First-principles data

N12 run on Sr2PtZn (P21/m), (100) surface, 11.5 Å film finished: E_vac − E_F = 2.78 eV
vdW-DF3-opt2 run on P2 Sr1 (001) (P21/c), 11.9-Å-thick slab (remark: doubtful: the cells may differ in a second way, such as a distortion that only some of them made, so their differences needn't come from the stated change) finished: E_vac − E_F = 4.06 eV
WC run on Ag1 Al3 (010) (Pmmn), 8.0-Å-thick slab finished: E_vac − E_F = 4.41 eV
r2SCAN+D3(BJ) run on Au1 La1 Sn1 (110) (F-43m), 7.3-Å-thick slab finished: E_vac − E_F = 3.69 eV